Computed values

| compound | symmetry | functional | remark | ΔH_mix relative to FeCoPd2P2 (P-4m2) and FeCoPd2As2 (P-4m2) [meV/atom] |
|---|---|---|---|---|
| FeCoPd2AsP | I212121 | BLYP | doubtful: it includes the strain energy of another functional's geometry | 28.02 |